Computed values

gaseous BCl2(NiPr2)⁻, doublet, anion of: dichloro(diisopropylamino)borane | ωB97X-D3(BJ) (remark: the ion is at best metastable) | maximum Hirshfeld Nα − Nβ on one Cl atom 0.11 | spin population on the N(iPr)2 ligand (Hirshfeld) 0.18